{"compound": "(001) TiN surface", "system": "12.6 Å thin film", "method": "DFT-PBEsol", "mean NN distance [Å]": 2.055, "separation of the film's two opposite outermost atomic planes [Å]": 10.61, "shortest interatomic distance d_min [Å]": 1.965}
{"compound": "(010) Ta2NbCN2 surface", "space_group": "No. 38", "system": "13.7 Å thin film", "method": "DFT (LDA)", "N(E) within ~0.2 eV of EF [states/eV per atom]": 0.419}
{"compound": "Nb3AsP2", "space_group": "Cm", "method": "DFT-PBEsol", "average distance between Nb and its 6 nearest neighbours [Å]": 2.551}
{"compound": "(10-10) Sc2VN3 surface", "space_group": "No. 164", "system": "7.9 Å thin film", "method": "MACE-MPA-0 (machine-learned potential)", "E_surf [J/m^2]": 1.99}
{"compound": "Al2AsSb", "space_group": "P3m1", "method": "DFT-PBEsol", "C33 [GPa]": 126.3, "C44 [GPa]": 25.68}
{"compound": "CaMn2Sb2", "space_group": "No. 164", "system": "Pb at the Sb position (PbSb), on 1 of 12 sublattice sites", "method": "DFT-PBEsol", "remark": "doubtful", "total spin moment ms of the cell [Bohr magnetons]": 0.254, "maximum local spin moment [Bohr magnetons]": 4.180}
{"compound": "AgScS2", "space_group": "R3m", "system": "Sb substituting for S (6-fold site), 1 in 14", "method": "DFT-PBE", "length of lattice vector a [Å]": 3.798, "c [Å]": 20.71, "⟨dNN⟩ (dopant site, 6-fold coordination) [Å]": 2.878, "volume change per atom [%]": 2.098}
{"compound": "In3GaSe2S2", "space_group": "No. 156", "system": "Zn at the Ga position (ZnGa), 1-in-4 doping, with -3% equibiaxial strain parallel to (0001)", "method": "PBE+D3(BJ)", "remark": "doubtful: the moment doesn't fit the electron count, so bands are partly filled on this k-mesh", "computed max. energy gap near EF [eV]": 0.970, "computed highest occupied to lowest unoccupied eigenvalue gap [eV]": 0.000}
{"compound": "(001) Ta2NbSi6 surface", "space_group": "No. 21", "system": "6.6 Å thin film", "method": "DFT (r2SCAN)", "electron work function [eV]": 4.18}
{"compound": "Mg4Zn3O7", "space_group": "No. 12", "system": "neutral vacant O site (VO) (site 4 of 4), supercell size: 56 atoms", "method": "DFT (r2SCAN)", "avg. 1NN radial relaxation around the defect (+ outward, − inward) [Å]": -0.057, "largest host-atom relaxation distance [Å]": 0.438}
{"compound": "SrCa2F6", "system": "(110) film, about 10 Å thick ({111} on the underlying cubic axes), with Cl for the outermost F", "method": "DFT-PBE", "E_vac − E_VBM [eV]": 8.52}
{"compound": "WSiC2", "space_group": "P63mc", "method": "PET-MAD-S 1.6 (machine-learned potential)", "remark": "without LO-TO splitting", "highest optical phonon frequency at Γ [cm⁻¹]": 794}
{"compound": "hcp Hf", "space_group": "P63/mmc", "system": "(0001) surface, 22.7 Å film", "method": "PET-OMat-S (machine-learned potential)", "E_surf [J/m^2]": 1.84}
{"compound": "C15 HfZn2", "system": "neutral vacant Hf site (VHf), supercell size: 24 atoms", "method": "DFT (r2SCAN)", "avg. 1NN radial relaxation around the defect (+ outward, − inward) [Å]": -0.018, "largest host-atom relaxation distance [Å]": 0.197}
{"compound": "φ-AgIn2", "space_group": "I4/mcm", "system": "(101) surface, 6.7 Å film", "method": "DFT-PBE", "electron work function [eV]": 4.00}
{"compound": "(10-10) hcp Al surface", "system": "14.8 Å thin film", "method": "PW91", "electron work function [eV]": 4.46, "experiment": "Al (phase not stated): work function = 4.25 eV (in vacuum)"}
{"compound": "Hf2TiC3", "space_group": "No. 65", "method": "r2SCAN+rVV10", "remark": "doubtful: it includes the strain energy of another functional's geometry", "formation energy from the elements [eV per atom]": -1.07}
{"compound": "wurtzite ZnSe", "space_group": "P63mc", "system": "(11-20) surface, 6.1 Å film", "method": "r2SCAN+D4", "E_vac − E_VBM [eV]": 6.18, "experiment": "ZnSe (F-43m): ionisation energy = 6.7 eV (approximate)"}
{"compound": "Ag", "system": "slab model of the (0001) surface, approx. thickness 14 Å, Ni instead of the outermost Ag", "method": "DFT (LDA)", "remark": "doubtful", "maximum local spin moment [Bohr magnetons]": 0.636}
{"compound": "1T-PtSe2", "method": "DFT-PBEsol", "N(E) within ~0.2 eV of EF [states/eV per atom]": 0.256, "average Fermi velocity [10⁵ m/s]": 4.837}
{"compound": "In6WO12", "space_group": "No. 148", "method": "DFT (r2SCAN)", "formation energy from the elements [eV per atom]": -1.96}
{"compound": "PbSnSeTe", "space_group": "R3m", "system": "(11-20) surface, 8.8 Å film", "method": "DFT (r2SCAN)", "E_vac − E_VBM [eV]": 4.72}
{"compound": "InAl5As6", "space_group": "P-3m1", "system": "Pb substituting for Al (site 2 of 3), 5% Pb", "method": "RPBE", "N(E) within ~0.4 eV of EF [states/eV per atom]": 0.274}
{"compound": "Ti2TaAlC2", "space_group": "No. 186", "system": "Nb at the Ta position (NbTa), Nb doping level: 16.7%", "method": "DFT-PBEsol", "length of lattice vector a [Å]": 3.071, "c [Å]": 18.52, "⟨dNN⟩ (dopant site, 3-fold coordination) [Å]": 2.140, "volume change per atom [%]": 0.044}